{"compound": "B12Co2V5", "space_group": "Immm", "system": "element: Co, temperature: 1200, vacancies: 2", "method": "PET-MAD, by classical dynamics", "remark": "an upper limit", "log₁₀ D*(Co) (value or upper bound, 1200 K, 2% Co vacancies, uMLIP MD) [cm²/s]": -7.45}